| compound | space group | system | functional | remark | increase in thermal resistivity at 300 K [m K/kW] |
|---|---|---|---|---|---|
| beta-Si3N4 | P6_3/m | vacant Si lattice site, charge -4, no free-carrier scattering, 1e20 defects/cm³, averaged over directions | PBEsol (partly with r2SCAN force constants) + T-matrix and Boltzmann transport | the same calculation in r2SCAN missed its lab check on dopants that give free carriers; the defect's scattering is probably a little low; this method makes the pure crystal's conductivity far too high; a lower structure may have been missed; this charge state may not be the stable one | 9.2 |